compound; symmetry; method; bulk modulus B0 [GPa]
Sr2Zn2GeSn; P-6m2; PET-OMat-S (machine-learned potential); 39